C-site N ($\mathrm{N_{C}}$) (site 1 of 3) in Zr$_6$C$_5$O [C2/m] (1 of 20 replaced) was studied in HSEsol, where its DOS near E$_F$ (about ±0.4 eV) equals 0.186 states/eV per atom.
Within MN15-L, IrSn2 [Fm-3m] is found to have a DOS near E$_F$ (about ±0.4 eV) of 0.389 states/eV per atom.